First-principles data

According to DFT-r2SCAN, a Zn atom (bonded to 4 O; 2.46 Å from the defect) at interstitial H (charge -1; as a hydroxyl; nearest metals Zn at 2.5 Å, In at 2.7 Å, Ga at 2.9 Å, In at 3.0 Å and In at 3.0 Å) in amorphous InGaZnO₄ cooled from the melt at 270 K/ps (remark: not checked against measurements; a learned potential made the glass; it may ionize in a larger cell; metals trap two of the electrons, and in HSE06 such forms are almost never as stable as charge +1; without the cell's charged background, about 0.2 eV higher per unit of positive charge; with the core hole its sign may differ) has an initial-state contribution to the Zn 1s binding energy shift from the average over Zn atoms in the defect-free film of 0.10 eV and an initial-state chemical shift of the Zn 1s XPS binding energy from the same atom's defect-free value of 0.06 eV.